Relaxed structures from a DFT study of these cases:
- C on N's site with added H near the interface of Al2O3 on GaN(0001)
- C on N's site near the interface of Al2O3 on GaN(0001)

They can include metastable forms and reference structures, such as a clean host or a free molecule. Learned potentials proposed many of the starting structures, and made any amorphous part.

A periodic cell (Al52CGa75H4N74O79, charge +1), relaxed in HSE06:
285
Lattice="11.4785 0 0 -0.4415 11.47 0 -0.3313 -0.3754 23.6772" pbc="T T T"
N 7.858 5.498 0.042
N 0.793 10.09 0.039
N 8.737 2.457 0.114
N 2.525 4.004 0.073
N 10.951 4.785 0.119
N 6.538 0.173 0.238
N 0.335 1.686 0.19
N 4.749 6.267 0.166
N 1.683 7.065 0.25
N 6.961 8.556 0.155
N 3.904 9.367 0.185
N 10.043 7.834 0.29
N 9.155 10.89 0.283
Ga 5.158 1.484 0.667
Ga 2.156 2.194 0.689
Ga 7.353 3.739 0.667
Ga 4.311 4.471 0.738
Ga 2.544 10.628 0.736
Ga 8.299 0.731 0.848
Ga 10.474 3.007 0.757
Ga 1.223 5.244 0.783
Ga 9.574 6.005 0.79
Ga 6.555 6.752 0.766
Ga 3.483 7.576 0.807
Ga 0.34 8.358 0.823
Ga 5.667 9.829 0.823
Ga 10.965 11.337 0.794
Ga 8.684 9.085 0.879
N 5.184 1.444 2.666
N 2.11 2.199 2.666
N 10.5 2.966 2.712
N 7.396 3.729 2.676
N 4.31 4.494 2.707
N 1.227 5.264 2.73
N 9.61 6.017 2.744
N 6.532 6.789 2.732
N 3.443 7.567 2.747
N 2.54 10.623 2.708
N 10.954 11.373 2.741
N 8.288 0.691 2.779
N 0.353 8.333 2.762
N 8.725 9.09 2.807
N 5.649 9.856 2.764
Ga 3.43 0.937 3.33
Ga 0.351 1.697 3.347
Ga 5.64 3.218 3.32
Ga 2.55 3.976 3.326
Ga 7.842 5.499 3.35
Ga 4.764 6.277 3.346
Ga 6.507 0.187 3.359
Ga 8.726 2.484 3.36
Ga 10.937 4.745 3.356
Ga 1.677 7.048 3.364
Ga 10.06 7.801 3.379
Ga 6.958 8.57 3.398
Ga 3.87 9.36 3.362
Ga 0.796 10.111 3.393
Ga 9.179 10.883 3.391
N 6.515 0.184 5.316
N 3.419 0.939 5.303
N 0.344 1.69 5.317
N 8.735 2.466 5.324
N 5.639 3.227 5.295
N 2.547 3.976 5.289
N 10.931 4.736 5.307
N 7.851 5.515 5.311
N 4.761 6.294 5.312
N 1.675 7.05 5.311
N 10.069 7.8 5.339
N 6.97 8.588 5.347
N 3.869 9.361 5.321
N 0.785 10.101 5.346
N 9.185 10.877 5.346
Ga 5.184 1.448 5.937
Ga 2.097 2.206 5.947
Ga 7.407 3.737 5.939
Ga 4.311 4.506 5.9
Ga 1.225 5.255 5.933
Ga 9.62 6.013 5.949
Ga 6.536 6.796 5.94
Ga 3.433 7.572 5.942
Ga 5.638 9.87 5.949
Ga 11.39 -0.09 5.984
Ga 8.288 0.676 5.953
Ga 10.502 2.96 5.969
Ga 0.354 8.308 5.97
Ga 8.752 9.085 5.966
Ga 2.545 10.629 5.963
N -0.068 -0.111 7.947
N 8.289 0.654 7.911
N 5.166 1.457 7.893
N 2.076 2.221 7.929
N 10.488 2.914 7.939
N 7.409 3.738 7.897
N 4.303 4.529 7.862
C 1.136 5.329 7.915
N 9.62 6.006 7.912
N 6.557 6.812 7.892
N 3.46 7.606 7.901
N 0.364 8.288 7.937
N 8.782 9.075 7.923
N 5.645 9.886 7.9
N 2.533 10.637 7.92
Ga 8.72 2.427 8.546
Ga 5.65 3.225 8.509
Ga 4.786 6.321 8.496
Ga 6.99 8.618 8.515
Ga 3.888 9.384 8.545
Ga 6.515 0.198 8.555
Ga 3.433 0.921 8.593
Ga 0.328 1.655 8.643
Ga 2.664 3.904 8.606
Ga 10.875 4.684 8.623
Ga 7.843 5.518 8.566
Ga 1.748 7.08 8.625
Ga 10.079 7.77 8.595
Ga 0.801 10.08 8.623
Ga 9.196 10.867 8.579
N 5.624 3.264 10.425
N 4.788 6.329 10.415
N 6.993 8.674 10.444
N 6.482 0.255 10.497
N 3.392 0.937 10.536
N 8.732 2.45 10.479
N 2.602 3.982 10.515
N 7.813 5.533 10.52
N 10.078 7.746 10.544
N 3.859 9.389 10.481
N 9.219 10.883 10.523
N 0.339 1.634 10.631
N 10.854 4.728 10.586
N 1.716 7.046 10.595
N 0.806 10.018 10.579
Ga 1.202 5.234 11.011
Ga 7.392 3.72 11.059
Ga 4.393 4.577 11.095
Ga 6.522 6.882 11.079
Ga 3.505 7.604 11.109
Ga 8.779 9.106 11.098
Ga 5.638 9.929 11.072
Ga 8.278 0.666 11.175
Ga 5.148 1.527 11.17
Ga 2.107 2.205 11.229
Ga 10.46 2.917 11.175
Ga 2.539 10.615 11.22
Ga 9.53 6.02 11.297
Ga 0.339 8.24 11.278
Ga -0.513 11.263 11.307
H 8.311 0.614 12.712
O 1.092 5.037 12.838
O 6.602 7.402 12.835
O 4.793 1.95 12.928
O 7.31 3.372 12.873
O 4.766 4.784 12.929
O 3.906 7.519 12.896
O 9.089 8.963 12.921
O 5.335 10.004 12.881
O 1.833 2.472 13.051
O 10.384 2.999 13.096
O 9.034 6.137 13.144
O -0.236 10.709 13.094
O 2.561 10.841 13.094
O 0.23 7.853 13.173
Al 8.156 7.682 13.679
Al 5.597 3.303 13.758
Al 0.495 3.605 13.806
Al 5.315 8.394 13.82
Al 8.706 2.908 13.905
Al 4.041 6.086 13.928
Al 4.165 10.894 13.95
Al 0.841 6.38 13.954
Al 10.576 9.208 14.085
Al 1.132 11.14 14.323
Al 2.828 2.403 14.545
O 8.65 1.327 14.746
O -0.287 5.228 14.829
O 2.44 6.201 14.757
Al 9.336 5.742 14.931
O 6.977 8.63 14.855
O 5.526 0.486 15.007
O 4.123 3.581 15.004
O 4.264 9.428 14.981
O 5.098 6.873 15.063
O 9.641 7.63 15.105
O 3.039 0.744 15.217
O 0.417 0.785 15.183
O 6.665 2.979 15.22
O 8.97 4.027 15.189
O 0.705 9.623 15.237
O 9.446 10.255 15.216
Al 10.144 0.512 15.373
O 1.35 3.147 15.361
Al 7.022 1.171 15.591
O 7.529 5.95 15.669
Al 7.971 9.646 15.945
Al 6.51 7.332 16.135
Al 7.459 4.228 16.297
Al 4.5 0.844 16.504
Al 2.429 6.499 16.507
Al 0.621 1.983 16.646
Al -0.152 5.078 16.638
O 7.255 11.098 16.552
Al 4.34 3.957 16.736
Al 4.075 9.163 16.671
O 10.322 1.469 16.833
O 2.593 8.222 16.841
O 0.746 6.527 16.862
Al 0.971 9.08 16.891
O 9.735 5.829 16.958
Al 9.615 7.611 17.034
O 7.969 8.281 17.084
O 6.148 1.438 17.201
O 3.809 2.364 17.289
O 5.917 4.517 17.372
O 3.223 5.214 17.412
O 5.329 8.059 17.357
O 10.76 8.904 17.44
O 0.01 3.573 17.514
O 3.978 10.758 17.463
O 8.504 3.828 17.776
Al 9.547 2.461 18.032
Al 7.142 0.364 18.075
O 1.5 1.401 18.128
O 1.544 9.85 18.472
Al 9.059 5.36 18.703
O 8.491 1.182 18.754
Al 3.295 2.323 18.979
O 9.692 7.213 18.998
Al 5.066 7.684 19.072
Al 10.273 9.319 19.12
Al 1.529 -0.022 19.206
Al 5.886 4.642 19.201
O 5.904 10.796 19.251
O -0.635 11.031 19.313
Al 0.307 3.471 19.386
O 2.134 3.68 19.364
Al 2.923 5.325 19.378
O 4.642 6.016 19.42
O 3.738 8.817 19.427
O 8.682 10.124 19.373
Al 4.087 10.655 19.362
O 10.553 2.205 19.5
O 10.703 4.961 19.456
O 1.663 6.647 19.45
O 3.387 0.603 19.601
Al 9.856 0.508 19.685
O 4.803 3.277 19.673
O 7.53 5.206 19.708
Al 1.934 8.45 19.652
Al -0.205 6.669 19.819
O 6.489 8.105 19.947
Al 7.109 9.694 19.875
O 0.104 8.504 20.083
O 1.578 -0.283 21.137
O 0.531 3.625 21.311
O 3.041 5.142 21.303
O 3.972 10.624 21.324
O 9.315 0.634 21.416
O 6.727 2.096 21.351
O 3.403 2.285 21.549
O 5.8 4.775 21.533
O 2.032 8.65 21.471
Al 5.235 2.946 21.552
O 8.955 3.859 21.587
Al 7.597 5.131 21.648
O 10.774 6.32 21.558
O 7.238 9.76 21.644
Al 3.16 0.456 21.672
O 8.014 6.921 21.731
O 4.825 7.645 21.747
O 10.026 9.264 21.748
Al 0.472 9.594 21.765
Al 8.339 2.137 21.902
Al 2.233 3.645 21.854
Al 10.601 4.521 21.909
Al 6.627 8.071 21.891
Al 4.476 5.899 21.979
Al 3.658 9.006 22.004
Al 9.622 7.528 22.14
Al 8.762 10.479 22.139
H -0.019 1.286 22.848
H 6.243 -0.234 22.896
H 1.349 6.721 22.909
N 3.092 0.512 23.652
N 5.258 2.865 23.655

A periodic cell (Al52CGa75H4N74O79, net moment 1 μB), relaxed in HSE06:
285
Lattice="11.4785 0 0 -0.4415 11.47 0 -0.3313 -0.3754 23.6772" pbc="T T T"
N 7.86 5.498 0.039
N 0.794 10.09 0.037
N 8.739 2.456 0.113
N 2.526 4.005 0.074
N 10.953 4.785 0.119
N 6.539 0.173 0.237
N 0.336 1.686 0.19
N 4.749 6.268 0.165
N 1.684 7.065 0.25
N 6.962 8.556 0.153
N 3.905 9.367 0.185
N 10.045 7.834 0.287
N 9.156 10.889 0.282
Ga 5.159 1.484 0.673
Ga 2.157 2.193 0.696
Ga 7.355 3.739 0.673
Ga 4.312 4.471 0.744
Ga 2.545 10.628 0.742
Ga 10.475 3.007 0.765
Ga 1.224 5.244 0.792
Ga 9.576 6.005 0.796
Ga 6.555 6.752 0.771
Ga 3.482 7.575 0.814
Ga 0.341 8.358 0.83
Ga 5.668 9.829 0.828
Ga 10.966 11.338 0.8
Ga 8.301 0.731 0.852
Ga 8.685 9.084 0.884
N 5.185 1.444 2.664
N 2.112 2.199 2.665
N 10.501 2.968 2.713
N 7.397 3.73 2.673
N 4.312 4.493 2.705
N 1.228 5.264 2.731
N 9.61 6.018 2.744
N 6.532 6.789 2.731
N 3.441 7.566 2.749
N 2.541 10.623 2.708
N 10.955 11.374 2.742
N 8.289 0.691 2.779
N 0.353 8.333 2.763
N 8.725 9.091 2.808
N 5.65 9.856 2.764
Ga 3.431 0.937 3.34
Ga 5.641 3.218 3.329
Ga 2.551 3.976 3.34
Ga 6.508 0.187 3.367
Ga 0.353 1.699 3.357
Ga 8.727 2.485 3.369
Ga 10.939 4.748 3.371
Ga 7.842 5.5 3.358
Ga 4.763 6.276 3.355
Ga 1.675 7.046 3.38
Ga 10.061 7.801 3.39
Ga 6.958 8.569 3.405
Ga 3.87 9.358 3.371
Ga 0.796 10.111 3.402
Ga 9.181 10.883 3.4
N 6.517 0.182 5.317
N 3.423 0.936 5.303
N 0.347 1.692 5.318
N 8.738 2.466 5.325
N 5.643 3.225 5.293
N 2.551 3.974 5.288
N 10.933 4.739 5.311
N 7.85 5.515 5.311
N 4.76 6.292 5.311
N 1.672 7.046 5.317
N 10.068 7.801 5.342
N 6.97 8.587 5.349
N 3.869 9.358 5.323
N 0.786 10.101 5.348
N 9.187 10.878 5.348
Ga 5.186 1.448 5.945
Ga 7.408 3.737 5.948
Ga 4.311 4.501 5.914
Ga 6.533 6.794 5.949
Ga -0.085 -0.086 5.991
Ga 8.289 0.679 5.96
Ga 2.103 2.208 5.961
Ga 10.506 2.965 5.978
Ga 1.23 5.247 5.962
Ga 9.619 6.013 5.964
Ga 3.43 7.567 5.952
Ga 0.355 8.308 5.986
Ga 8.752 9.085 5.975
Ga 5.637 9.869 5.957
Ga 2.546 10.628 5.972
N 8.288 0.659 7.914
N 5.171 1.455 7.896
N 2.088 2.215 7.933
N 10.489 2.923 7.94
N 7.41 3.738 7.901
N 4.32 4.521 7.866
C 1.166 5.294 7.941
N 9.597 6.012 7.918
N 6.545 6.815 7.895
N 3.454 7.604 7.904
N 0.361 8.303 7.945
N 8.776 9.083 7.926
N 5.642 9.887 7.905
N 2.534 10.637 7.924
N -0.069 -0.099 7.95
Ga 8.723 2.439 8.542
Ga 5.642 3.233 8.506
Ga 4.774 6.315 8.492
Ga 6.985 8.618 8.513
Ga 3.878 9.38 8.543
Ga 6.512 0.202 8.554
Ga 3.424 0.932 8.586
Ga 0.336 1.671 8.631
Ga 2.628 3.95 8.579
Ga 10.882 4.714 8.601
Ga 7.838 5.526 8.56
Ga 1.727 7.069 8.613
Ga 10.077 7.772 8.587
Ga 0.795 10.082 8.617
Ga 9.196 10.874 8.576
N 5.626 3.263 10.43
N 4.782 6.329 10.417
N 6.991 8.673 10.446
N 6.483 0.255 10.502
N 3.393 0.936 10.539
N 8.731 2.453 10.48
N 2.601 3.983 10.518
N 7.808 5.536 10.523
N 10.073 7.751 10.543
N 3.856 9.387 10.484
N 9.218 10.887 10.524
N 0.34 1.64 10.63
N 10.851 4.736 10.585
N 1.709 7.049 10.598
N 0.804 10.024 10.581
Ga 1.204 5.229 10.994
Ga 7.389 3.722 11.054
Ga 4.383 4.57 11.084
Ga 6.514 6.879 11.071
Ga 3.498 7.601 11.101
Ga 8.778 9.109 11.09
Ga 5.635 9.929 11.064
Ga 8.278 0.671 11.17
Ga 5.146 1.528 11.167
Ga 2.113 2.215 11.214
Ga 10.462 2.926 11.158
Ga 2.539 10.62 11.212
Ga 9.527 6.021 11.283
Ga 0.339 8.244 11.265
Ga -0.511 11.272 11.296
H 8.316 0.625 12.71
O 1.092 5.033 12.834
O 6.594 7.399 12.834
O 4.797 1.943 12.937
O 7.311 3.374 12.877
O 4.763 4.782 12.929
O 3.899 7.519 12.896
O 9.083 8.968 12.921
O 5.338 10.001 12.88
O 1.834 2.464 13.05
O 10.388 2.997 13.094
O 9.029 6.141 13.143
O -0.24 10.713 13.094
O 2.561 10.844 13.098
O 0.224 7.859 13.175
Al 5.598 3.307 13.75
Al 8.15 7.683 13.666
Al 0.502 3.597 13.791
Al 5.308 8.39 13.811
Al 8.715 2.907 13.894
Al 4.035 6.083 13.922
Al 0.836 6.379 13.938
Al 4.17 10.892 13.941
Al 10.575 9.211 14.071
Al 1.131 11.144 14.313
Al 2.83 2.406 14.538
O 8.648 1.333 14.752
O -0.293 5.238 14.828
O 2.431 6.203 14.757
Al 9.333 5.744 14.921
O 6.973 8.626 14.855
O 5.524 0.478 15.011
O 4.118 3.584 15.007
O 4.261 9.425 14.978
O 5.09 6.869 15.064
O 9.638 7.63 15.109
O 0.414 0.789 15.177
O 3.033 0.754 15.229
O 6.654 2.98 15.227
O 8.967 4.027 15.185
O 0.709 9.633 15.239
O 9.446 10.254 15.215
Al 10.142 0.51 15.367
O 1.346 3.151 15.361
Al 7.017 1.174 15.589
O 7.526 5.947 15.674
Al 7.97 9.642 15.94
Al 6.505 7.33 16.129
Al 7.459 4.225 16.295
Al 4.494 0.843 16.502
Al 2.422 6.493 16.506
O 7.254 11.094 16.549
Al 0.62 1.977 16.638
Al -0.16 5.068 16.63
Al 4.343 3.957 16.735
Al 4.07 9.159 16.665
O 10.324 1.453 16.836
O 2.585 8.219 16.842
O 0.748 6.5 16.892
Al 0.973 9.095 16.891
O 9.731 5.827 16.962
Al 9.615 7.61 17.026
O 7.969 8.282 17.085
O 6.146 1.434 17.203
O 3.813 2.365 17.297
O 5.919 4.515 17.378
O 3.23 5.216 17.414
O 5.327 8.058 17.355
O 10.765 8.899 17.441
O -0.008 3.561 17.511
O 3.974 10.754 17.461
O 8.505 3.822 17.776
Al 9.556 2.46 18.028
Al 7.145 0.361 18.07
O 1.495 1.397 18.125
O 1.547 9.854 18.475
Al 9.061 5.358 18.7
O 8.493 1.181 18.75
Al 3.304 2.326 18.987
O 9.694 7.217 19.001
Al 5.066 7.684 19.07
Al 10.271 9.31 19.121
Al 1.527 -0.019 19.207
Al 5.89 4.642 19.205
O 5.904 10.795 19.249
O -0.636 11.025 19.316
Al 0.307 3.469 19.383
O 2.133 3.68 19.356
Al 2.925 5.324 19.376
O 4.645 6.016 19.422
O 3.739 8.816 19.424
O 8.68 10.121 19.367
Al 4.086 10.655 19.358
O 10.554 2.201 19.503
O 10.705 4.96 19.453
O 1.669 6.646 19.46
O 3.388 0.604 19.599
Al 9.855 0.504 19.682
O 4.806 3.279 19.679
O 7.534 5.206 19.708
Al 1.935 8.45 19.652
Al -0.202 6.667 19.816
O 6.489 8.104 19.945
Al 7.109 9.692 19.873
O 0.107 8.502 20.082
O 1.578 -0.281 21.137
O 6.73 2.099 21.348
O 0.534 3.626 21.309
O 3.046 5.137 21.302
O 3.972 10.624 21.321
O 9.313 0.632 21.413
O 3.401 2.285 21.546
O 5.804 4.778 21.531
O 2.034 8.654 21.47
Al 5.238 2.947 21.562
O 8.959 3.858 21.586
O 10.775 6.319 21.555
O 7.239 9.759 21.641
Al 3.16 0.456 21.676
Al 7.6 5.132 21.654
O 8.016 6.923 21.728
O 4.825 7.646 21.745
O 10.026 9.264 21.743
Al 0.473 9.596 21.768
Al 8.342 2.137 21.905
Al 2.234 3.645 21.861
Al 10.604 4.52 21.913
Al 6.628 8.071 21.893
Al 4.476 5.899 21.982
Al 3.659 9.007 22.008
Al 9.624 7.527 22.14
Al 8.763 10.478 22.141
H -0.018 1.287 22.848
H 6.245 -0.234 22.895
H 1.349 6.72 22.909
N 3.093 0.512 23.65
N 5.259 2.866 23.651

A periodic cell (Al52CGa75H4N74O79, charge -1), relaxed in HSE06:
285
Lattice="11.4785 0 0 -0.4415 11.47 0 -0.3313 -0.3754 23.6772" pbc="T T T"
N 7.861 5.5 0.036
N 0.793 10.092 0.033
N 8.741 2.458 0.111
N 2.526 4.006 0.074
N 10.954 4.787 0.117
N 6.54 0.175 0.235
N 0.337 1.689 0.189
N 4.749 6.269 0.163
N 1.684 7.067 0.247
N 6.963 8.557 0.151
N 3.906 9.369 0.184
N 10.045 7.836 0.283
N 9.156 10.891 0.28
Ga 5.16 1.486 0.678
Ga 2.158 2.196 0.704
Ga 7.356 3.741 0.677
Ga 2.545 10.63 0.745
Ga 10.477 3.011 0.771
Ga 4.312 4.473 0.75
Ga 1.225 5.247 0.798
Ga 9.577 6.007 0.801
Ga 6.555 6.753 0.774
Ga 3.482 7.576 0.818
Ga 0.342 8.36 0.833
Ga 5.668 9.831 0.832
Ga 10.966 11.341 0.803
Ga 8.302 0.733 0.856
Ga 8.686 9.085 0.887
N 5.186 1.446 2.662
N 2.113 2.202 2.665
N 10.502 2.973 2.713
N 7.397 3.732 2.671
N 4.311 4.494 2.703
N 1.228 5.267 2.73
N 9.61 6.021 2.743
N 6.53 6.79 2.729
N 3.441 7.567 2.747
N 2.541 10.625 2.705
N 10.955 11.378 2.74
N 8.29 0.694 2.778
N 0.352 8.337 2.76
N 8.724 9.094 2.806
N 5.649 9.858 2.763
Ga 3.431 0.94 3.348
Ga 5.64 3.221 3.338
Ga 6.508 0.189 3.373
Ga 0.355 1.704 3.366
Ga 8.729 2.489 3.376
Ga 2.55 3.98 3.359
Ga 10.942 4.753 3.385
Ga 7.842 5.503 3.365
Ga 4.761 6.275 3.364
Ga 1.673 7.048 3.392
Ga 10.061 7.804 3.397
Ga 6.958 8.57 3.412
Ga 3.868 9.358 3.378
Ga 0.796 10.114 3.408
Ga 9.181 10.886 3.406
N 6.52 0.182 5.317
N 3.426 0.936 5.302
N 0.349 1.698 5.318
N 8.74 2.47 5.325
N 5.645 3.224 5.292
N 2.547 3.978 5.293
N 10.931 4.748 5.314
N 7.845 5.518 5.311
N 4.756 6.29 5.311
N 1.666 7.055 5.316
N 10.065 7.807 5.341
N 6.968 8.587 5.35
N 3.869 9.358 5.322
N 0.785 10.11 5.346
N 9.187 10.882 5.348
Ga 4.305 4.497 5.936
Ga -0.083 -0.077 5.999
Ga 8.291 0.684 5.967
Ga 5.186 1.45 5.953
Ga 2.108 2.213 5.983
Ga 10.512 2.975 5.987
Ga 7.407 3.738 5.957
Ga 1.223 5.262 6.025
Ga 9.616 6.017 5.975
Ga 6.525 6.792 5.958
Ga 3.422 7.565 5.962
Ga 0.353 8.317 5.997
Ga 8.75 9.089 5.981
Ga 5.634 9.869 5.964
Ga 2.546 10.631 5.98
N 8.291 0.664 7.916
N 5.182 1.446 7.899
N 2.112 2.176 7.938
N 10.496 2.937 7.942
N 7.416 3.735 7.904
N 4.339 4.498 7.874
N 9.576 6.025 7.919
N 6.529 6.815 7.899
N 3.441 7.596 7.905
N 0.344 8.345 7.945
N 8.765 9.092 7.928
N 5.638 9.885 7.908
N 2.54 10.627 7.927
N -0.074 -0.084 7.952
C 1.215 5.26 7.979
Ga 8.736 2.449 8.541
Ga 5.639 3.233 8.507
Ga 2.559 3.99 8.544
Ga 4.752 6.295 8.488
Ga 6.979 8.613 8.513
Ga 3.869 9.365 8.542
Ga 6.515 0.2 8.555
Ga 3.427 0.928 8.586
Ga 0.354 1.687 8.622
Ga 10.918 4.756 8.574
Ga 7.833 5.528 8.558
Ga 1.671 7.043 8.572
Ga 10.075 7.78 8.578
Ga 0.791 10.095 8.613
Ga 9.199 10.881 8.575
N 5.637 3.254 10.438
N 4.778 6.32 10.418
N 6.991 8.668 10.448
N 6.491 0.248 10.504
N 3.404 0.924 10.546
N 8.736 2.452 10.482
N 2.616 3.964 10.537
N 7.806 5.535 10.525
N 10.07 7.755 10.541
N 3.858 9.38 10.487
N 9.22 10.888 10.525
N 0.347 1.643 10.631
N 10.851 4.743 10.582
N 1.701 7.049 10.595
N 0.804 10.029 10.584
Ga 1.22 5.217 10.966
Ga 10.471 2.935 11.14
Ga 7.393 3.72 11.052
Ga 4.375 4.554 11.074
Ga 6.507 6.872 11.065
Ga 3.486 7.589 11.086
Ga 8.778 9.11 11.082
Ga 5.635 9.923 11.057
Ga 8.283 0.673 11.169
Ga 5.151 1.523 11.164
Ga 2.128 2.218 11.207
Ga 0.342 8.241 11.249
Ga 2.542 10.616 11.208
Ga 9.531 6.019 11.267
Ga -0.507 11.28 11.288
H 8.32 0.63 12.711
O 1.092 5.023 12.825
O 6.586 7.396 12.832
O 4.816 1.925 12.946
O 7.319 3.374 12.882
O 4.77 4.776 12.932
O 3.894 7.514 12.892
O 9.078 8.972 12.92
O 5.342 9.998 12.879
O 1.835 2.444 13.06
O 10.393 2.993 13.092
O 9.023 6.145 13.14
O -0.244 10.716 13.095
O 2.563 10.846 13.105
O 0.218 7.862 13.176
Al 5.602 3.305 13.742
Al 8.144 7.683 13.653
Al 0.51 3.586 13.774
Al 5.3 8.384 13.8
Al 8.726 2.906 13.885
Al 4.032 6.077 13.914
Al 0.834 6.373 13.917
Al 4.177 10.891 13.932
Al 10.575 9.211 14.057
Al 1.13 11.149 14.304
Al 2.825 2.408 14.546
O 8.646 1.337 14.757
O -0.299 5.251 14.824
O 2.424 6.202 14.753
Al 9.331 5.746 14.908
O 6.97 8.621 14.854
O 5.522 0.469 15.018
O 4.113 3.582 15.011
O 4.258 9.421 14.973
O 5.083 6.864 15.064
O 9.635 7.629 15.111
O 0.411 0.793 15.171
O 3.026 0.763 15.246
O 6.645 2.98 15.233
O 8.968 4.026 15.183
O 0.713 9.644 15.241
O 9.447 10.251 15.214
Al 10.141 0.506 15.36
O 1.336 3.16 15.366
Al 7.014 1.176 15.587
O 7.524 5.944 15.678
Al 7.969 9.638 15.934
Al 6.501 7.327 16.121
Al 7.462 4.223 16.293
Al 4.489 0.841 16.501
Al 2.417 6.484 16.502
O 7.255 11.09 16.547
Al 0.617 1.97 16.632
Al -0.167 5.054 16.619
Al 4.349 3.955 16.734
Al 4.065 9.154 16.657
O 10.323 1.433 16.84
O 2.577 8.213 16.841
O 0.754 6.464 16.922
Al 0.976 9.11 16.889
O 9.73 5.826 16.967
Al 9.615 7.609 17.017
O 7.97 8.283 17.086
O 6.144 1.429 17.205
O 3.818 2.367 17.304
O 5.923 4.513 17.382
O 3.239 5.218 17.414
O 5.325 8.056 17.351
O 10.772 8.892 17.44
O -0.036 3.547 17.51
O 3.971 10.748 17.459
O 8.507 3.818 17.776
Al 9.569 2.461 18.022
Al 7.15 0.359 18.066
O 1.489 1.395 18.121
O 1.551 9.858 18.476
O 8.495 1.183 18.748
Al 9.063 5.357 18.696
Al 3.312 2.33 18.993
O 9.696 7.221 19.006
Al 5.066 7.684 19.065
Al 10.268 9.3 19.119
Al 1.525 -0.018 19.206
Al 5.893 4.643 19.207
O 5.904 10.794 19.245
O 2.132 3.681 19.345
O -0.637 11.018 19.316
Al 0.307 3.466 19.383
Al 2.928 5.324 19.371
O 4.647 6.017 19.422
O 3.739 8.816 19.422
O 8.678 10.12 19.36
Al 4.085 10.654 19.353
O 10.557 2.196 19.507
O 10.706 4.958 19.453
O 1.675 6.647 19.468
O 3.388 0.605 19.596
Al 9.855 0.501 19.678
O 4.809 3.281 19.684
O 7.538 5.206 19.708
Al 1.936 8.45 19.652
Al -0.198 6.665 19.811
O 6.488 8.103 19.942
Al 7.109 9.691 19.869
O 0.111 8.501 20.08
O 1.577 -0.277 21.134
O 6.733 2.102 21.346
O 0.537 3.628 21.307
O 3.049 5.133 21.298
O 3.972 10.624 21.317
O 9.311 0.63 21.409
O 3.399 2.285 21.54
O 5.807 4.781 21.529
O 2.036 8.659 21.468
Al 5.241 2.949 21.568
O 8.962 3.859 21.584
O 10.777 6.319 21.552
O 7.24 9.759 21.636
Al 3.16 0.456 21.678
Al 7.603 5.133 21.657
O 8.017 6.925 21.724
O 4.825 7.647 21.742
O 10.025 9.265 21.736
Al 0.474 9.598 21.767
Al 8.344 2.138 21.905
Al 2.235 3.645 21.866
Al 10.607 4.521 21.914
Al 6.628 8.071 21.894
Al 4.477 5.899 21.982
Al 3.66 9.009 22.01
Al 9.626 7.528 22.139
Al 8.763 10.478 22.141
H -0.017 1.29 22.848
H 6.246 -0.233 22.894
H 1.349 6.721 22.906
N 3.093 0.514 23.648
N 5.259 2.868 23.647
